## AlAuTi2 (#139), on the lattice of Hf2AuAl
SCAN+rVV10 results
magnetic moment: 0.5 μB per atom

## Pb5S2Se2Te (#12), -1.5% uniaxial strain along [010]
r2SCAN results
E(ε) − E(0): 2.727 meV/atom
uniaxial normal stress (compression negative): -1.995 GPa

## Mg4Pd3In (P4/mmm)
PBEsol results
DOS near E_F (about ±0.2 eV): 0.330 states/eV per atom

## Al2LuLaO6 (#164)
WC results
electron effective mass m*: 0.38 mₑ

## PdPt3Te8 (#166)
r2SCAN+rVV10 results
DOS near E_F (about ±0.4 eV): 0.324 states/eV per atom

## PdMnN2 (#122)
r2SCAN results
V/N: 11 A^3/atom

## CuNCO (Cm), +1.2% uniaxial strain along [010]
HSE06 results
calculated smallest direct gap: 4.325 eV

## antiferroelectric lead zirconate
optPBE-vdW results
remark: doubtful
directionally averaged hole effective mass (harmonic mean): 0.728 mₑ

## ZnPb4Te2Se3 (Cm)
HSE06 results
calculated smallest direct gap: 1.441 eV

## Zn6CdSe7 (#160)
vdW-DF results
electron effective mass m*: 0.11 mₑ

## Ni2CuIn5 (Imm2), at 8 GPa
N12 results
DOS near E_F (about ±0.2 eV): 0.395 states/eV per atom

## Ni4GeSi3 (#99)
r2SCAN results
DOS near E_F (about ±0.2 eV): 0.282 states/eV per atom

## CuNi (#221)
r2SCAN results
density ρ: 9.274 g/cm³
mean NN distance: 2.422 Å
cell length a: 2.797 Å
⟨d⟩ from the Ni site to its 8 NNs: 2.422 Å

## Ru2CuAl (P4/mmm)
vdW-DF-C09 results
second-order elastic constant C13: 195.1 GPa
second-order elastic constant C33: 307.4 GPa
second-order elastic constant C44: 177.4 GPa
Poisson's ratio (Voigt–Reuss–Hill average): 0.292
isotropic aggregate V_P: 6.394 km s⁻¹
transverse elastic wave velocity in the polycrystal: 3.466 km s⁻¹

## Cd3HgSe2Te2 (#160)
HSE06 results
cell length a: 4.498 Å
c lattice constant: 44.05 Å
density ρ: 6.137 g/cm³
mean NN distance: 2.713 Å
minimum distance from Te to its nearest neighbors: 2.797 Å
longest Te–X distance (X = first-shell neighbor): 2.847 Å

## Ga2CuNi3Hf2 (#156), -0.75% uniaxial strain along [0001]
r2SCAN results
⟨ε_⊥⟩: 0.182 %